Formula & Case & Theory & Remark & Core-level Mo 3d5/2 binding energy (from the Fermi level, calibrated to one measured line) [eV] & Core-level Mo 3d5/2 binding-energy shift (relative to the substrate's own line) [eV] & Initial-state part of the Mo 3d5/2 shift (relative to the substrate's own line) [eV] & Final-state (screening) part of the Mo 3d5/2 shift (relative to the substrate's own line) [eV] \\
\hline
Mo(110) (clean surface) & surface Mo atom (bonded to 10 Mo, and to Mg of the adsorbate; 0.1 Å below the adsorbate-free surface's top heavy atom) beside intact adsorbed MgCp2, coverage 0.89 per nm² & r2SCAN ΔSCF on r2SCAN+rVV10 geometries & its lab check passed, but had no case like this; partly dissociated, with a bond stretched by over 18% & 227.44 & -0.46 & -0.39 & -0.07 \\